Computed values

Crystal & Case & Theory & Remark & Result \\
\hline
vacant N site close to the coherent, pseudomorphic Al$_{0.5}$Ga$_{0.5}$N/GaN(0001) interface & 6.1 Å into the GaN from interface 2, the N face, (000-1), of GaN against Al0.5Ga0.5N, at a site bonded to 4 Ga & TASK & one site in one model; one charge is only metastable; the same calculation in HSE06 missed its lab check & energy of the +3/+1 transition level relative to the valence-band edge of GaN -0.03 eV; energy of the +2/+1 transition level relative to the valence-band edge of GaN -0.12 eV \\
an N vacancy with added F near the interface of Al2SiO5 on GaN(0001) & 0.8 Å into the GaN from interface 2, the N face, (000-1), of GaN against Al2SiO5 & TASK & one site in one model; a metastable level in HSE06; includes a wider rearrangement of the stack; its depth differs with its charge; the same calculation in HSE06 missed its lab check & energy of the +1/0 transition level relative to the valence-band edge of GaN 0.62 eV \\
missing N atom near the interface of a Si$_3$N$_4$ film on GaN(1-100) & 3.5 Å into the amorphous Si3N4 from interface 2, at a site bonded to 3 Si & TASK & one site in one model; one charge is only metastable; the same calculation in HSE06 missed its lab check & energy of the +1/0 transition level relative to the valence-band edge of GaN 3.23 eV \\
missing O atom near the interface of a HfO$_2$ film on GaN(0001) & 0.8 Å into the amorphous HfO2 from interface 1, the Ga face, (0001), of GaN against HfO2, at a site bonded to 1 Ga + 2 Hf & HSE06 hybrid DFT & one site in one model; a metastable level; includes a wider rearrangement of the stack; not converged with the cell's size; a lower structure may be missing; this method missed its lab check & energy of the +2/+1 transition level relative to the valence-band edge of GaN 2.02 eV; thermodynamic transition level (+2/+1), energy below the conduction band edge of GaN 1.19 eV; E$_t$ − E$_v$ (+2/+1), a-HfO$_2$ 3.03 eV; (+2/+1) charge transition level below the CBM of amorphous HfO$_2$ 2.53 eV \\
Mg on the Ga sublattice near the interface of an Al$_{0.25}$Ga$_{0.75}$N film pseudomorphic to GaN(0001) & 4.0 Å into the Al0.25Ga0.75N from interface 1, the Ga face, (0001), of GaN against Al0.25Ga0.75N & TASK & one site in one model; one charge is only metastable; the same calculation in HSE06 missed its lab check & energy of the 0/-1 transition level relative to the valence-band edge of GaN -0.25 eV \\
H_i near the SiO$_2$/GaN interfaces (polar faces of GaN) & 1.5 Å into the amorphous SiO2 from interface 1, the Ga face, (0001), of GaN against SiO2, bonded to 1 O at charge +1, bonded to 1 Ga at charge -1 & HSE06 hybrid DFT & one site in one model; this method missed its lab check & energy of the +1/-1 transition level relative to the valence-band edge of GaN 2.54 eV; thermodynamic transition level (+1/-1), energy below the conduction band edge of GaN 0.67 eV; E$_t$ − E$_v$ (+1/-1), a-SiO$_2$ 3.59 eV; (+1/-1) charge transition level below the CBM of amorphous SiO$_2$ 3.88 eV \\
V_O–F complex near the Al$_2$O$_3$/GaN(0001) interface & 1.1 Å into the amorphous Al2O3 from interface 1, the Ga face, (0001), of GaN against Al2O3 & r2SCAN meta-GGA & one site in one model; one charge is only metastable; includes a wider rearrangement of the stack; its depth differs with its charge; the same calculation in HSE06 missed its lab check & energy of the +1/-1 transition level relative to the valence-band edge of GaN 2.67 eV \\